Calculated properties

crystal  symmetry  theory  remark  E_form [eV per atom]
Pt₇Co  Fm3̄m  SCAN  doubtful: it includes the strain energy of another functional's geometry  -0.06